Simulation summary

1. intermetallic Ga₆Al in P4/nbm: r2SCAN plasma energy 6.49 eV, root-mean-square Fermi velocity 9.16 ×10⁵ m/s, product of resistivity and mean free path 11.4 ×10⁻¹⁶ Ω m², smallest principal plasma frequency 6.36 eV, highest plasma frequency ωp in any direction 6.55 eV, ρλ product along the best axis 11.2 ×10⁻¹⁶ Ω m²
2. Sc₄TeSe₂ in Cmcm: r2SCAN plasma energy 2.19 eV, root-mean-square Fermi velocity 2.78 ×10⁵ m/s, product of resistivity and mean free path 30.6 ×10⁻¹⁶ Ω m², smallest principal plasma frequency 2.00 eV, highest plasma frequency ωp in any direction 2.33 eV, ρλ product along the best axis 27.7 ×10⁻¹⁶ Ω m²